Calculated properties

(101) face of alpha-cristobalite SiO2 carrying 4.9 hydroxyls per square nanometre as single silanols, Te atom (in C5H14OSbSiTe; bonded to Si and Sb) of the adsorbed product of the step O-Sb(OEt)2* + Te(SiMe3)2 → O-Sb(OEt)(Te(SiMe3))* + SiMe3(OEt) (earlier: Sb(OEt)3 binds at O-H and loses OEt as EtOH), coverage = 0.61/nm2
functional: HSE06 ΔSCF on r2SCAN+rVV10 geometries
remark: its lab check passed, but had no case like this; its calibration, in a metal, may not carry over; the product may have lower forms; less sure, as electrons probably drifted into a level that the hole pulls down
Te 3d5/2 binding energy (referenced to the vacuum level of the adsorbate-free surface, calibrated to one measured line): 578.59 eV